| compound | symmetry | case | lab value | functional | remark | calculated bandgap energy [eV] |
|---|---|---|---|---|---|---|
| wurtzite ZnO | P63mc | -2% uniaxial strain along [0001] | unstrained ZnO (wurtzite, P63mc): band gap = 3.35 eV (300 K, direct) | HSE06@PBE | - | 2.62 |
| GaAlN2 | No. 123 | at 20 GPa | - | GW (G0W0 from PBEsol) | - | 2.99 |
| SnSi3 | P-4m2 | -2.4% uniaxial strain along [100], other dimensions held | - | DFT-r2SCAN | doubtful: the gap is so narrow that the bands may be crossed or inverted | 0.14 |
| zincblende AlAs | No. 216 | at 2 GPa | AlAs (F-43m) at ambient pressure: band gap = 2.16 eV (approximate) | GLLB-SC | - | 2.45 |